At the r2SCAN level, a neutral F self-interstitial (F_i) in CsClF6 [R-3, No. 148] (24-atom cell, from the pure elements) shows a formation energy of 0.51 eV.

According to LDA, neutral O in an interstitial position (O_i) in trigonal LuH3 (24-atom cell, H-rich) (remark: doubtful: it includes the strain energy of another functional's geometry) has a formation energy of -3.58 eV.

At the r2SCAN level, a neutral B vacancy (site 4 of 8) in B8PAs6Sb [Cm] (32-atom cell, from the pure elements) shows a formation energy of 1.56 eV.

According to PBEsol, a neutral vacant Pt site (Va_Pt) (next to 2 Ag and 8 Pt) in Pt8Ag [I4/mmm, No. 139] (27-atom cell, Pt-rich) has a formation energy of 1.13 eV.

According to HSE06, a neutral H interstitial in FeBiO4 [Cmmm] (24-atom cell, from the pure elements) (remark: doubtful: it includes the strain energy of another functional's geometry) has a formation energy of -1.01 eV.

According to PBEsol, a neutral In vacancy (site 4 of 5) in In5GaAs4Sb2 [Pmm2] (24-atom cell, from the pure elements) has a formation energy of 2.19 eV.

At the PBEsol level, a neutral vacant vanadium site (Va_V) (site 1 of 2) in V3GaN [Cmcm, No. 63] (30-atom cell, from the pure elements) shows a formation energy of 2.35 eV.

According to r2SCAN, neutral antisite Hf on the Ta sublattice (Hf_Ta) in a sheet of Hf2TaSe6 (36-atom cell, from the pure elements) has a formation energy of -2.09 eV.

At the HSE06 level, a neutral vacant Al site (Va_Al) (next to 9 Al and 2 Ni) in RuNiAl12 [Amm2, No. 38] (28-atom cell, from the pure elements) (remark: doubtful: it includes the strain energy of another functional's geometry) shows a formation energy of 0.00 eV.

According to PBEsol, neutral antisite Ag on the Pd sublattice (Ag_Pd) (site 3 of 3) in Ca2Pd4AgSb3 [P-4m2, No. 115] (30-atom cell, from the pure elements) has a formation energy of 0.84 eV.

At the optB88-vdW level, a neutral vacant Ca site (Va_Ca) in Ca3TlN [Pm-3m, No. 221] (40-atom cell, from the pure elements) (remark: doubtful: it includes the strain energy of another functional's geometry) shows a formation energy of 2.81 eV.

At the r2SCAN level, a neutral C vacancy (next to 4 Nb and 2 Ta) in TiNb2TaC4 [P4/mmm] (32-atom cell, from the pure elements) (remark: doubtful) shows a formation energy of 0.37 eV.